Calculated properties

| formula | space group | system | theory | remark | distance between the Rh-Rh neighbours that the load stretches most (at 27.5% tensile strain) [Å] | distance between the Rh-Rh neighbours that the load stretches most (at 30% tensile strain) [Å] | distance between the Rh-Rh neighbours that the load stretches most (at 32.5% tensile strain) [Å] | distance between the Rh-Rh neighbours that the load stretches most (at 35% tensile strain) [Å] | distance between the Rh-Rh neighbours that the load stretches most (at 37.5% tensile strain) [Å] | distance between the Rh-Rh neighbours that the load stretches most (at 40% tensile strain) [Å] |
|---|---|---|---|---|---|---|---|---|---|---|
| Rh | Fm-3m, cubic | relaxed [100] tensile loading at a fixed hydrostatic pressure of 8 GPa, with the pressurized crystal as the stress and strain reference | DFT-r2SCAN | run without spin, though a magnetic state lies lower at the highest stress; past the first instability in r2SCAN | 2.982 | 3.016 | 3.051 | 3.087 | 3.123 | 3.159 |